Calculations on Fe8Si(110) (No. 139) (10.3 Å film) with rMS-RPBEl (remark: doubtful: it includes the strain energy of another functional's geometry) yield a surface formation energy of 1.6 J/m^2.
With HISS, we obtain for Ga5N2P2As(100) (No. 44) (5.5 Å film) an EA of 4.3 eV.
With r2SCAN, we obtain for the (110) surface of Fe4Pt4Ni (I4/mmm) (11.4 Å film) a work function of 4.9 eV.
Calculations on a neutral Cu vacancy in PtCuAl6 (P4/mmm) (32-atom cell) with PBEsol yield a DOS near EF (about ±0.4 eV) of 0.376 states/eV per atom.
With r2SCAN+rVV10, we obtain for an iodine substitutional on tellurium (I_Te) (site 3 of 4) in NbMo2Se2Te4 (No. 156) (1 in 16) a cell length a of 3.516 angstrom, a lattice constant c of 21.03 angstrom, an average distance from the impurity site to the 3 nearest atoms of 2.761 angstrom and a volumetric strain based on volume per atom of -0.616 %.
With HSE06, we obtain for Y4Rh2Au (R-3m) a calculated band gap of 0.0 eV.
With r2SCAN, we obtain for FeOs2RuAl8 (No. 6) a crystallographic density Dx of 7.572 g/cm³, an average nearest-neighbor distance of 2.548 angstrom, a cell length a of 5.049 angstrom, a b lattice parameter of 4.119 angstrom, a lattice constant c of 7.950 angstrom and a conventional unit cell angle β of 92.21 degrees.
Calculations on the (110) surface of TiFe2Ga (Fm-3m) (6.1 Å film) with r2SCAN yield a DOS near EF (about ±0.2 eV) of 0.701 states/eV per atom, a spin polarisation near the Fermi level of -32.85 % and a maximum atom-resolved spin moment of 2.573 Bohr magnetons.
With r2SCAN+D4, we obtain for a sheet of Li2SeI6 (R-3) (3 layers) a calculated direct band gap of 1.994 eV.
With PBEsol, we obtain for a phosphorus substitutional on sulfur (P_S) (site 1 of 3) in wurtzite-stannite copper cadmium tin sulfide (1 in 16) a calculated highest occupied to lowest unoccupied eigenvalue gap of 0.000 eV.
Calculations on a neutral aluminum vacancy (V_Al) (10-fold site) in PdAl5 (No. 140) (48-atom cell) with AM05 yield a DOS near EF (about ±0.4 eV) of 0.307 states/eV per atom.
Calculations on a lithium substitutional on copper (Li_Cu) (9-fold site) in Zr3Cu4Ge2 (No. 157) (1 in 12) with PBEsol yield a ΔE_sub of 0.8 eV.
Calculations on ZrIn2Ga (No. 139) with PBEsol yield an average volume per atom of 20 Å³/atom.
With r2SCAN, we obtain for neutral antisite carbon on the gallium sublattice (C_Ga) in Ti6Ga2C (No. 189) (27-atom cell, from the pure elements) an energy of formation of 1.4 eV.
Calculations on a zirconium substitutional on tantalum (Zr_Ta) in TaW7 (No. 115) (1 in 4) with SevenNet-0 (machine-learned potential) yield a ΔE_sub of 0.9 eV.
Calculations on Cu3AgSb4S8 (No. 6) with LDA yield a hole effective mass (harmonic mean over directions) of 2.130 m0.